Calculated properties

| Formula | Symmetry | Case | Functional | Remark | Result |
|---|---|---|---|---|---|
| Cu2Al2S3Te | C2 | +2.25% biaxial strain in the (100) plane, other dimensions held | hybrid DFT (HSE06) | - | calculated Eg^dir 2.314 eV |
| Pb2GaNbO6 | P4/mmm | - | DFT (r2SCAN) | - | volume per atom 12.6 Å^3/atom |
| CuGaC4PN3 | R3m | - | GAM | doubtful: it includes the strain energy of another functional's geometry | ΔE_mix vs. P-43m CuGaC4N4 and P-43m CuGaC4P4 -28.97 meV atom⁻¹ |
| MgZn3Se4 | Pmm2 | - | DFT (r2SCAN) | without LO-TO splitting | highest phonon wavenumber at q = 0 (without LO–TO splitting) 306 cm-1 |